[GGA-PBEsol] IrRhAl6 (C2/m): formation energy per atom = -0.65 eV atom⁻¹
[SevenNet-0 (machine-learned potential)] Fe5Pt2Pd2Ni (P4mm): formation energy per atom = -0.09 eV atom⁻¹